Calculated properties

Task: estimate the DFT-PBEsol result for ordered PbSe0.25S0.75 in #221.
Answer: volume 27.7 Å³ per atom

Q: What does PBE+D3(BJ) give for HfSnTe2S2 in P2/m?
A: The volume is 26.9 Å³ per atom.